Simulation summary

With DFT-r2SCAN, we obtain for Ca$_3$Ag$_7$Zn$_4$ in C2/m an elastic constant (C44) of 27.8 GPa, an elastic constant (C55) of 18.1 GPa, an elastic constant (C66) of 25.3 GPa, an elastic constant (C15) of -4.3 GPa, an elastic constant (C25) of -0.5 GPa and an elastic constant (C35) of 5.0 GPa.
Calculations on RhAl$_7$ in Fm$\bar{3}$m with DFT-r2SCAN yield an elastic constant (C11) of 221 GPa, an elastic constant (C12) of 69.7 GPa and an elastic constant (C44) of 31.2 GPa.
With DFT-r2SCAN, we obtain for PdPt2B in Cmcm an elastic constant (C44) of 36.1 GPa, an elastic constant (C55) of 57.7 GPa and an elastic constant (C66) of 97.8 GPa.
Calculations on C₁₂H₈AgN₃O₃S in P-1 with r²SCAN+rVV10 yield an elastic constant (C11) of 16.9 GPa, an elastic constant (C12) of 14.2 GPa, an elastic constant (C13) of 15.5 GPa, an elastic constant (C22) of 20.3 GPa, an elastic constant (C23) of 16.0 GPa and an elastic constant (C33) of 42.5 GPa.
With r²SCAN+U, we obtain for CaVSi$_2$O$_6$ in C2/c an elastic constant (C11) of 216 GPa, an elastic constant (C12) of 96.0 GPa, an elastic constant (C13) of 64.6 GPa, an elastic constant (C22) of 171 GPa, an elastic constant (C23) of 57.3 GPa and an elastic constant (C33) of 273 GPa.
Calculations on Co₁₂PrB₆ in R3̄m with DFT-r2SCAN yield an elastic constant (C11) of 369 GPa, an elastic constant (C12) of 146 GPa, an elastic constant (C13) of 121 GPa, an elastic constant (C33) of 394 GPa, an elastic constant (C44) of 130 GPa and an elastic constant (C14) of -19.1 GPa.
Calculations on La$_4$YBi$_5$ in I4/m with r²SCAN+rVV10 yield an elastic constant (C16) of 18.5 GPa.
With DFT-r2SCAN, we obtain for GaAl$_2$CrS$_6$ in C2/c an elastic constant (C11) of 136 GPa, an elastic constant (C12) of 45.9 GPa, an elastic constant (C13) of 53.3 GPa, an elastic constant (C22) of 147 GPa, an elastic constant (C23) of 62.2 GPa and an elastic constant (C33) of 154 GPa.